DFT results

wurtzite AlN (P63mc), interstitial O, charge -2, C3v symmetry by r²SCAN => average distance between the defect O atom and 3 neighboring Al atoms 1.789 angstrom, total spin moment m<sub>spin</sub> 0 Bohr magnetons